At the PBEsol level, Y:HfO2 in the non-polar Pbcn phase, with Y on 6.25% of cation sites and compensating V_O on 1.56% of O sites (in-plane cell vectors of the polar phase's (001) plane scaled by -3% biaxial strain, own orientation of lowest energy, one special quasi-random Hf30Y2O63 cell) (remark: not checked against measurements) shows a smallest of the three pseudocubic lattice parameters of 4.882 angstrom, a second-longest pseudocubic lattice parameter of 5.084 angstrom and a maximum pseudocubic lattice parameter of 5.770 angstrom.
At the r²SCAN+rVV10 level, a 4-atom indium nucleus on the clean GaAs(110) surface (unreacted with the surface) (remark: this method missed its lab check; the flat form isn't level) shows a flat-lying to heaped or upright conversion energy of 0.98 eV.
According to LDA, monolayer PbSnS2 in the SnS structure, Sn and S on top, Pb and S at the bottom (relaxed from a polar start) (remark: not checked against measurements) has an energy of the valence band top measured from the vacuum level above of -4.770 eV and a conduction-band minimum (CBM) measured from the upper-surface vacuum level of -3.525 eV.
According to DD-PBE0 on HSE06 geometries, the Hf_Al-Hf_Al complex in wurtzite aluminum nitride (charge 0, spin 1, about Cs symmetry, nucleus: N with 2 Al at 1.80 to 1.85 Å and 2 Hf at 2.06 Å, 2.06 Å from the atom with the most spin) (remark: the ground state is unsure) has an isotropic ¹⁴N hfcc of 0.54 MHz, a nitrogen-14 anisotropic hyperfine parameter (A∥ − a)/2 of 1.14 MHz, a ¹⁴N quadrupole coupling constant e²qQ/h of 0.56 MHz and a local spin population from Voronoi analysis of 0.121 electrons.
At the r²SCAN+rVV10 level, the band of the antisymmetric Ti-Cl stretch of Cl bonded to Ru and Ti (one mode per cell) at the reacting site after the step TiCl3* → TiCl2* + Cl* (earlier: TiCl4 dissociates at its bond to Cl) on bare Ru(0001) (1.0 nm² cell) (remark: the product may have lower forms) shows a bond length averaged over the stretching bonds of 2.329 angstrom and an axial component of the bond's Cartesian interatomic force constant of 7.3 eV/Å².
According to one-shot HSE06 on r²SCAN+rVV10 orbitals and geometries, a free-standing (110) film of 6 cation layers cut from rutile (P42/mnm) TiO2 (2×1 cell, bare, doped with 1 N for O and 1 F for O per 38 Å² cell, dopants in the second cation layer) (remark: the same calculation in r2SCAN+rVV10 missed its lab check) has an E_seg relative to the film center (negative favors segregation) of 0.056 eV per N.
At the r²SCAN ΔSCF on r²SCAN+rVV10 geometries level, a C atom (bonded to O and 2 C, and to Cu of the surface; C-O 1.32 Å, C-C 1.39 to 1.52 Å, C-surface Cu 2.28 Å) of intact adsorbed hexafluoroacetylacetone (enol) on bare Cu(100) (coverage 0.99 per nm²) (remark: not checked against measurements) shows a core-level C 1s binding-energy shift (relative to C bonded to O and 2 C in gaseous Hhfac, 1.23, 1.43 and 1.54 Å from its heavy neighbours, after adding the adsorbate-free surface's work function) of -4.15 eV, an initial-state part of the C 1s shift (relative to C bonded to O and 2 C in gaseous Hhfac, 1.23, 1.43 and 1.54 Å from its heavy neighbours, after adding the adsorbate-free surface's work function) of -0.91 eV and a final-state (screening) part of the C 1s shift (relative to C bonded to O and 2 C in gaseous Hhfac, 1.23, 1.43 and 1.54 Å from its heavy neighbours, after adding the adsorbate-free surface's work function) of -3.24 eV.
At the RPBE//rev-vdW-DF2 level, the reaction Rh(C2H4)2(acac)* → Rh(CH3C(O)CHC(CH2)O)(C2H4)2* + H* on Rh(111) precovered with 5.1 C2H5 per nm² (1.57 nm² cell, acac: acetylacetonate) (remark: the barrier may be too high, as the path starts above the reactants' lowest state; the reactant is unbound in this method, so this means little) shows an E_TS − E_IS, with the adsorbed reactant as initial state of 2.45 eV.
According to r²SCAN+rVV10, monolayer SnSiSe2 in the SnS structure, Si and Se on top, Sn and Se at the bottom (diagonally polarized form, fully relaxed) (remark: not checked against measurements; the gap closes away from the polar form, so it's sensitive to the k-mesh) has a total energy with respect to the polar structure of 106.72 meV per 4-atom cell.
At the r²SCAN+rVV10 level, ZrS2 (zirconium(IV) sulfide) (P-3m1, No. 164) (1T, (0001)[2-1-10] shear deformation, relaxed-stress conditions for all other components) (remark: this method missed its lab check; the indices depend on the axes' setting, which may be turned 180° about c from the usual one) shows a theoretical shear strength at the first true-stress peak of 0.51 GPa and a normalized ideal shear strength τ_max/G of 0.051.
At the optB86b-vdW on r²SCAN geometries level, K diffusion via vacancies in NiSi2 (nickel disilicide) (Fm-3m, No. 225) (at a Si lattice site with a paired Si vacancy, rich limits bounded by the pure elements or by spontaneously forming vacancies, no competing compounds included) (remark: the same calculation in r2SCAN missed its lab check; diffusion in real samples may be far faster) shows a Ni-rich activation energy for diffusion via equilibrium vacancies of 0.44 eV and a Si-rich activation energy for diffusion via equilibrium vacancies of 0.93 eV.
According to harmonic transition-state theory on r²SCAN+rVV10//rev-vdW-DF2, the RuF4–F bond-breaking step RuF5* → RuF4* + F* on Al-terminated RuAl(100) with 5.6 CH3 nm⁻² preadsorbed (1.07 nm² surface supercell) (remark: the same calculation in rev-vdW-DF2 missed its lab check on clean surfaces' barriers; the layer rearranges into a higher form than its reference, and a lower one may exist; any barrier to entering the layer is left out) has a base-10 logarithm of the reaction probability per incident gas molecule at 300 °C, if not blocked by the layer of 0.0.